Calculated properties

bare Ge(100) slab with p(2×2) dimer buckling, surface Ge atom (bonded to 3 Ge, and to O of the adsorbate; 0.4 Å below the adsorbate-free surface's top heavy atom) beside the adsorbed product of the step H2O → OH* + H* (H2O dissociates at a bond to H), surface coverage 0.78 nm⁻² by r²SCAN ΔSCF on r²SCAN+rVV10 geometries (remark: a 3p hole stands in for the 3d one; the product may have lower forms) => Ge 3d5/2 binding energy (referenced to the vacuum level of the adsorbate-free surface, calibrated to one measured line) 34.38 eV, Ge 3d5/2 core-level shift with respect to the substrate line 0.58 eV, Ge 3d5/2 XPS shift due to initial-state effects, measured from the substrate's own peak 0.31 eV, relaxation contribution to the Ge 3d5/2 chemical shift with respect to the substrate peak 0.27 eV